{"formula": "LiMg2OsH5", "sg": "I4mm", "xc": "r²SCAN", "net magnetic moment μ [μB per atom]": 0.00}
{"formula": "SrBa3I8", "sg": "I4/mmm", "xc": "HSE", "calculated band gap Eg [eV]": 4.16}
{"formula": "Al2NiSiO6", "sg": "R3", "xc": "r2SCAN+U", "maximum local magnetic moment [Bohr magnetons]": 1.68, "magnetization [T]": 0.00, "E(lowest non-FM order) − E(FM) [meV per magnetic atom]": -1}
{"formula": "LaNiO2", "sg": "P4/mmm", "case": "double counting: following, kelvin: 600", "xc": "PBEsol+DMFT at 600 K", "minimum of the magnetic-ion character at the VBM and at the CBM (DMFT, 0 if gapless or if the gap is set by a wide band) [%]": 0.0}
{"formula": "ZrAl2Si", "sg": "I4/mmm", "xc": "GGA-PBE", "theoretical density [g/cc]": 4.26, "energy above the lowest-energy combination of other phases [meV atom⁻¹]": 29, "E_coh per atom [eV/atom]": 4.87, "electronic density of states at the Fermi level N(EF) [per eV per atom]": 0.45}
{"formula": "AlTa4Ge", "sg": "P4/mcc", "xc": "GGA-PBE", "theoretical density [g/cc]": 13.29, "E_coh per atom [eV/atom]": 6.85, "electronic density of states at the Fermi level N(EF) [per eV per atom]": 0.58}
{"formula": "TcAgF7", "sg": "P1", "xc": "r2SCAN+rVV10", "net magnetic moment μ [μB per atom]": 0.11}
{"formula": "Ir2RuS4", "sg": "C2/m", "xc": "r²SCAN", "volume [Å³/atom]": 16.2}
{"formula": "RuB (ruthenium monoboride)", "sg": "I4_1md", "xc": "r²SCAN", "calculated band gap Eg [eV]": 0.00}
{"formula": "NbTiAgS4", "sg": "Imma", "xc": "a learned potential, which relaxed it where DFT didn't", "MLFF-relaxed volume [Å³/atom]": 19.47, "ΔEf (MLIP-only relaxation) [eV/atom]": -0.999, "energy above the hull after geometry optimization with a machine-learning force field alone [meV atom⁻¹]": 120}
{"formula": "NaMgAlI6", "sg": "P-1", "xc": "r²SCAN", "theoretical density [g/cc]": 3.88, "energy above the lowest-energy combination of other phases [meV atom⁻¹]": 42, "E_coh per atom [eV/atom]": 2.61}
{"formula": "ZrTiO4", "sg": "I-4m2", "xc": "GGA-PBE", "theoretical density [g/cc]": 4.29, "energy above the lowest-energy combination of other phases [meV atom⁻¹]": 35, "E_coh per atom [eV/atom]": 7.20, "measured": "ZrTiO4 (orthorhombic, Pbcn): density 5.06 g/cm³"}
{"formula": "PtRhHfSc", "sg": "F-43m", "xc": "GGA-PBE", "theoretical density [g/cc]": 12.18, "energy above the lowest-energy combination of other phases [meV atom⁻¹]": 68, "E_coh per atom [eV/atom]": 6.44, "electronic density of states at the Fermi level N(EF) [per eV per atom]": 0.71}
{"formula": "Co2EuP2", "sg": "I4/mmm", "xc": "GGA-PBE", "theoretical density [g/cc]": 7.13, "energy above the lowest-energy combination of other phases [meV atom⁻¹]": -87, "E_coh per atom [eV/atom]": 4.72, "electronic density of states at the Fermi level N(EF) [per eV per atom]": 0.91}
{"formula": "AuLu", "sg": "Cmcm", "xc": "GGA-PBE", "bulk modulus B [GPa]": 89}
{"formula": "Bi(BF4)F2", "sg": "P4/nmm", "xc": "r²SCAN", "volume [Å³/atom]": 14.9}
{"formula": "TaHgO3", "sg": "P-31m", "xc": "r2SCAN+rVV10", "net magnetic moment μ [μB per atom]": 0.00}
{"formula": "PdK5Sb2", "sg": "R-3m", "xc": "r²SCAN", "volume [Å³/atom]": 36.0}
{"formula": "CsICl2 (cesium dichloroiodide)", "sg": "R-3m", "xc": "HSE", "calculated band gap Eg [eV]": 3.34}
{"formula": "TlBiSe2 (thallium bismuth selenide)", "sg": "P6_3/mmc", "xc": "r2SCAN+rVV10", "energy above the lowest-energy combination of other phases [meV atom⁻¹]": -57}
{"formula": "TaAgNa2S4", "sg": "I-42m", "xc": "r2SCAN+rVV10", "formation enthalpy [eV/atom]": -1.01}
{"formula": "CdMg4CaN4", "sg": "P-3m1", "xc": "r2SCAN+rVV10", "volume [Å³/atom]": 12.7}
{"formula": "MoSrBa2O6", "sg": "C2/m", "xc": "r²SCAN", "theoretical density [g/cc]": 5.84, "energy above the lowest-energy combination of other phases [meV atom⁻¹]": -16, "E_coh per atom [eV/atom]": 5.72}
{"formula": "ZrTaRu2", "sg": "Fm-3m", "case": "no spin", "xc": "GGA-PBE", "theoretical density [g/cc]": 11.82, "E_coh per atom [eV/atom]": 7.43, "electronic density of states at the Fermi level N(EF) [per eV per atom]": 0.87}